Calculated properties

We ran LAK on r²SCAN geometries on a Ga atom (bonded to 4 O; 3.54 Å from the defect) at interstitial H (charge -1; as a hydroxyl; nearest metals Zn at 2.4 Å, Zn at 2.4 Å, Ga at 2.5 Å, In at 2.9 Å and Ga at 2.9 Å) in amorphous InGaZnO4 of low density (5.53 g/cm³) (remark: such values missed their lab check; a learned potential made the glass; metals trap two of the electrons, and in HSE06 such forms are almost never as stable as charge +1; includes a lasting rearrangement of the glass) and found that its ⁷¹Ga C_Q is 13.8 MHz.